Calculated properties

Compound	Symmetry	System	Method	Remark	Result
Li1 N1 S1 Sr2	P4/mmm	in the LiCa₂NS lattice	GGA-PBEsol	-	reflectivity at 589 nm 20.43 %; refractive index at 589 nm 2.525; Im(ñ) at 589 nm 0.518; refractive index at 193 nm 2.153; Im(ñ) at 193 nm 1.424
Hg1 Te2 Zn1	P3m1	ε_biax = -1.5% in the (112̄0) plane	GGA-PBEsol	-	lowest zone-center optical phonon frequency (negative if imaginary) 16.44 cm⁻¹
BaSrAu2Ga2Sn4	Amm2	-	r²SCAN	without LO-TO splitting	top zone-centre optical mode 199 cm⁻¹
Ta2 V1 W3	P4/mmm	-	PET-MAD-S 1.6 (machine-learned potential)	without LO-TO splitting	top zone-centre optical mode 275 cm⁻¹
Ca1 Cu2 O4	Pmna	-	r²SCAN	-	ΔH_f -1.46 eV atom⁻¹
NiGaSb	R-3m	-	r²SCAN	-	D(E) averaged from about 0.2 eV below to about 0.2 eV above E_F 0.395 states/eV per atom; Drude plasma energy ħω_p averaged over directions 5.897 eV; ab-plane unscreened plasma frequency 5.771 eV; free-carrier plasma energy in the c direction 6.140 eV; direction-averaged ρλ 11.66 10⁻¹⁶ Ω m²; ρ_0λ within the basal plane 12.34 10⁻¹⁶ Ω m²
Mo5 W3	P4/mmm	-	r²SCAN-L	doubtful	D(E) averaged from about 0.2 eV below to about 0.2 eV above E_F 0.482 states/eV per atom
Cs2 K3 Rb1 S2 Se3 Te1	P1	-	PET-MAD-S 1.6 (machine-learned potential)	-	ΔH_f -1.11 eV atom⁻¹